## Li2AgTlCl6 [R3], In-on-Tl substitution, 1 of 4 replaced
SevenNet-0 (machine-learned potential) results
substitution energy: -1.8 eV

## Ga4NAs2Sb [I-4], C-on-N substitution, 1 of 4 replaced
optPBE-vdW results
remark: doubtful: it includes the strain energy of another functional's geometry
substitution energy: 1.5 eV